Calculated properties

formula & system & theory & remark & result \\
\hline
the reaction CHNC* → CH* + CN* on Ru(0001) & - & rev-vdW-DF2 & this method missed its lab check & activation energy (E$_{a}$) relative to the adsorbed reactant state 0.49 eV \\
splitting of surface-bound SiCl$_{2}$I$_{2}$ into surface-bound SiCl$_{2}$I and one iodine adatom on the molybdenum/silicon-terminated (110) face of tetragonal MoSi$_{2}$ & - & RPBE//rev-vdW-DF2 & the barrier may be too low, as DFT didn't follow the whole path & activation energy (E$_{a}$) relative to the adsorbed reactant state 0.25 eV; apparent activation barrier, referenced to the gas-phase reactant -0.90 eV \\
elementary step MoO$_{2}$Br$_{2}$* → MoOBr$_{2}$* + O* on CH$_{3}$-covered Mo(110) with 7.1 preadsorbed CH$_{3}$ per nm² & 1.12 nm² cell & r2SCAN+rVV10//rev-vdW-DF2 & the same calculation in rev-vdW-DF2 missed its lab check on clean surfaces' barriers & activation energy (E$_{a}$) relative to the adsorbed reactant state 0.92 eV; apparent activation barrier, referenced to the gas-phase reactant -2.82 eV; E$_{TS}$(covered) − E$_{TS}$(clean), both relative to the gas phase 2.89 eV \\
the reaction SiHCH3* → CH3* + SiH* on Si-terminated CoSi2(111) & - & optB88-vdW//rev-vdW-DF2 & the same calculation in rev-vdW-DF2 missed its lab check & activation energy (E$_{a}$) relative to the adsorbed reactant state 1.38 eV \\
reaction Al(N(CH3)2)2(EtCp)* → Al(N(CH3)2)(EtCp)* + N(CH3)2* on Al/Ni-terminated NiAl(110) & - & RPBE//rev-vdW-DF2 & - & activation energy (E$_{a}$) relative to the adsorbed reactant state 0.57 eV; apparent activation barrier, referenced to the gas-phase reactant 0.25 eV \\
*C$_{2}$H$_{5}$ → *CH$_{3}$CH + *H over W(110) & - & optB88-vdW//rev-vdW-DF2 & the same calculation in rev-vdW-DF2 missed its lab check & activation energy (E$_{a}$) relative to the adsorbed reactant state 0.48 eV \\
decomposition of adsorbed CF$_{3}$CO to adsorbed CF$_{3}$ and adsorbed CO on Rh(111) with 6.0 preadsorbed O atoms per nm² & 1.01 nm² cell & rev-vdW-DF2 & this method missed its lab check on clean surfaces' barriers; the layer rearranges into a higher form than its reference, and a lower one may exist & activation energy (E$_{a}$) relative to the adsorbed reactant state 1.64 eV; E$_{a}$,rev (from separately adsorbed products) 2.52 eV; E$_{TS}$(covered) − E$_{TS}$(clean), both relative to the gas phase 0.59 eV \\
the reaction SiHBr* → SiH* + Br* on Si-terminated Mo3Si(110) & - & rev-vdW-DF2 & this method missed its lab check & activation energy (E$_{a}$) relative to the adsorbed reactant state 0.23 eV \\
surface reaction Ti(NH)F_ads → Ti(NH)_ads + F_ads on TiN(100), N/Ti termination & - & RPBE//rev-vdW-DF2 & - & activation energy (E$_{a}$) relative to the adsorbed reactant state 2.05 eV \\
splitting of Al(C2H5)Cl2* into AlCl2* + C2H5* on the mixed aluminum/iridium-terminated IrAl(110) surface & - & rev-vdW-DF2 & this method missed its lab check; an earlier saddle may be higher & activation energy (E$_{a}$) relative to the adsorbed reactant state 0.17 eV; apparent activation barrier, referenced to the gas-phase reactant -1.87 eV \\
HCHO_ads → CH$_{2}$_ads + O_ads on silicon-terminated TaSi$_{2}$(10$\bar{1}$2) & - & rev-vdW-DF2 & this method missed its lab check; the surface itself rearranges & activation energy (E$_{a}$) relative to the adsorbed reactant state 0.78 eV; apparent activation barrier, referenced to the gas-phase reactant -1.19 eV \\
reaction Ti(N(CH3)2)4* → Ti(N(CH3)2)3* + N(CH3)2* on Si-terminated C49-TiSi2(021) (axes a < c < b) & - & optB88-vdW//rev-vdW-DF2 & the same calculation in rev-vdW-DF2 missed its lab check & activation energy (E$_{a}$) relative to the adsorbed reactant state 0.35 eV; apparent activation barrier, referenced to the gas-phase reactant -1.46 eV \\
CCCC_ad → 2 C2_ad on Ir(211) & - & r2SCAN+rVV10//rev-vdW-DF2 & the same calculation in rev-vdW-DF2 missed its lab check & activation energy (E$_{a}$) relative to the adsorbed reactant state 0.72 eV \\
reaction Ir(CH3C(O)CHC(CH2)O)(acac)* → Ir(acac)* + CH3C(O)CHC(CH2)O* on Si-terminated IrSi(011) (axes b < a < c) & acac: acetylacetonate & r2SCAN+rVV10//rev-vdW-DF2 & the same calculation in rev-vdW-DF2 missed its lab check; the barrier may be too low, as DFT didn't follow the whole path; the barrier may be far too high, as the path may not begin at the reactant's lowest pose & activation energy (E$_{a}$) relative to the adsorbed reactant state 1.24 eV \\
elementary step Pt(CH$_{3}$)(CO)* → Pt(CH$_{3}$)* + CO* on Si-terminated PtSi(011) (b < a < c setting) & - & optB88-vdW//rev-vdW-DF2 & the same calculation in rev-vdW-DF2 missed its lab check; a pose with a barely broken bond is lower & activation energy (E$_{a}$) relative to the adsorbed reactant state 0.93 eV \\
*SiCl$_{2}$(CH$_{3}$)$_{2}$ → *SiCl(CH$_{3}$)$_{2}$ + *Cl over Ni(111) & - & r2SCAN+rVV10//rev-vdW-DF2 & the same calculation in rev-vdW-DF2 missed its lab check; further bonds break past the saddle & activation energy (E$_{a}$) relative to the adsorbed reactant state 0.50 eV; apparent activation barrier, referenced to the gas-phase reactant -0.16 eV \\
SiF$_{2}$CH$_{3}$(a) → CH$_{3}$(a) + SiF$_{2}$(a) at the Si-terminated Mo$_{5}$Si$_{3}$(110) surface & - & RPBE//rev-vdW-DF2 & - & activation energy (E$_{a}$) relative to the adsorbed reactant state 1.00 eV \\
the reaction CH2CH* → C2H2* + H* on Mo/N-terminated β-Mo2N(001) & - & RPBE//rev-vdW-DF2 & - & activation energy (E$_{a}$) relative to the adsorbed reactant state 0.37 eV \\
*CH$_{3}$NCH → *CH$_{3}$NC + *H over Cu(111) & - & rev-vdW-DF2 & this method missed its lab check & activation energy (E$_{a}$) relative to the adsorbed reactant state 0.95 eV \\
Rh(CH$_{2}$CHCH$_{2}$)* -> Rh(CH$_{2}$CCH$_{2}$)* + H* on RhSi(011) with the MnP structure, Si-terminated, in the b < a < c setting & - & RPBE//rev-vdW-DF2 & the barrier may be too low, as DFT didn't follow the whole path & activation energy (E$_{a}$) relative to the adsorbed reactant state 1.41 eV \\
the reaction Al(Me-amd)Cl* → Al(Me-amd)* + Cl* on Al/Co-terminated CoAl(110) & Me-amd: N,N'-dimethylacetamidinate & RPBE//rev-vdW-DF2 & - & activation energy (E$_{a}$) relative to the adsorbed reactant state 0.15 eV \\
reaction Al(Cp)* → Al* + (Cp)* on Al-terminated γ-TiAl(110) & - & rev-vdW-DF2 & this method missed its lab check & activation energy (E$_{a}$) relative to the adsorbed reactant state 1.02 eV; apparent activation barrier, referenced to the gas-phase reactant -1.00 eV \\
the reaction CH2CHCCH* → CH2CHCC* + H* on Al-terminated Al3Ta(110) & - & RPBE//rev-vdW-DF2 & - & activation energy (E$_{a}$) relative to the adsorbed reactant state 1.33 eV; apparent activation barrier, referenced to the gas-phase reactant 0.16 eV \\
the reaction Al(C2H5)2(Cp)* → Al(C2H5)(Cp)* + C2H5* on Al-terminated RuAl(100) & - & rev-vdW-DF2 & this method missed its lab check & activation energy (E$_{a}$) relative to the adsorbed reactant state 0.79 eV; apparent activation barrier, referenced to the gas-phase reactant -1.02 eV \\